Simulation summary

With LAK, we obtain for a neutral native Al interstitial (Al_i) in Al3 As1 P2 [P1] (24-atom simulation cell) (remark: doubtful) a net spin magnetic moment per cell of 0.334 μB and a highest spin magnetic moment among all atomic sites of 0.010 μB.

With DFT-PBEsol, we obtain for neutral Ag on the Cr site (Ag_Cr) in Ag1 Cr4 In1 Se8 [F-43m] (28-atom simulation cell) a net spin magnetic moment per cell of 19.25 μB and a highest spin magnetic moment among all atomic sites of 2.751 μB.

With DFT (LDA), we obtain for a neutral Se-on-Mo antisite (site 1 of 3) in WMo3Se8 [Pmm2] (24-atom cell) (remark: doubtful: the moment doesn't fit the electron count, so bands are partly filled on this k-mesh) a net spin magnetic moment per cell of 0.513 μB and a highest spin magnetic moment among all atomic sites of 0.135 μB.

Calculations on a neutral Ga-site vacancy (V_Ga) (site 6 of 6) in a sheet of Ga3 Se1 Te2 (36-atom simulation cell) with DFT-r2SCAN (remark: doubtful) yield a net spin magnetic moment per cell of 1 μB and a highest spin magnetic moment among all atomic sites of 0.149 μB.

Calculations on a Si dopant on a P site (Si_P) in pretulite (scandium(III) phosphate) (substitution level 1/6) with DFT-PBEsol (remark: doubtful: the moment doesn't fit the electron count, so bands are partly filled on this k-mesh) yield a net spin magnetic moment per cell of 0.776 μB and a highest spin magnetic moment among all atomic sites of 0.101 μB.

Calculations on a neutral Hf-site vacancy (V_Hf) in Ba1 Hf1 O2 S1 [P4mm] (30-atom simulation cell) with DFT-r2SCAN yield a net spin magnetic moment per cell of 3.999 μB and a highest spin magnetic moment among all atomic sites of 0.860 μB.

With DFT-PBE, we obtain for a N dopant on an O site (N_O) (next to 1 Cd and 3 Zn) in Cd1 O2 Zn1 [P3m1] (x_N = 5.56%) (remark: doubtful) a net spin magnetic moment per cell of 1.007 μB and a highest spin magnetic moment among all atomic sites of 0.408 μB.

Calculations on a Bi dopant on a Te site (Bi_Te) in hexagonal zinc telluride [P63mc] (substitution level 1/18) with DFT (LDA) (remark: doubtful) yield a net spin magnetic moment per cell of 0.383 μB and a highest spin magnetic moment among all atomic sites of 0.106 μB.

With PBE+D3, we obtain for an As dopant on a Se site (As_Se) in Ga2 Se1 Te1 [P-6m2] (x_As = 12.5%) (remark: doubtful) a net spin magnetic moment per cell of 0.496 μB and a highest spin magnetic moment among all atomic sites of 0.065 μB.

Calculations on Ni substituting for Al in MgZnAl4S8 [I-4m2] (1 in 8) with DFT-PBEsol yield a net spin magnetic moment per cell of 1 μB and a highest spin magnetic moment among all atomic sites of 0.610 μB.

Calculations on a neutral Bi-on-Se antisite (site 3 of 3) in nevskite (BiSe) [P-3m1] (36-atom cell) with PBE+D4 (remark: doubtful) yield a net spin magnetic moment per cell of 0.000 μB and a highest spin magnetic moment among all atomic sites of 0.000 μB.

With PBE+U, we obtain for a Bi dopant on a Ti site (Bi_Ti) (site 2 of 2) in BaSrTi2O6 (BST 50/50) [R3m] (substitution level 1/8) (remark: doubtful) a net spin magnetic moment per cell of 0.407 μB and a highest spin magnetic moment among all atomic sites of 0.053 μB.